Calculated properties

optB88-vdW gives CSi5 (space group C2/m) an average volume per atom of 16.7 Å³/atom. LDA gives NiAs-type TiS a density of electronic states g(E) within roughly 0.2 eV on either side of the Fermi level of 0.556 states/eV per atom and an average electron speed at the Fermi level of 2.788 10⁵ m/s. PET-MAD-S 1.6 (machine-learned potential) predicts that Mg₂GaPN₄ (space group Pmn2₁, No. 31) has an average volume per atom of 11.0 Å³/atom. LDA gives AgAuAs₂O₄ (space group Pm, No. 6) an average volume per atom of 13.4 Å³/atom.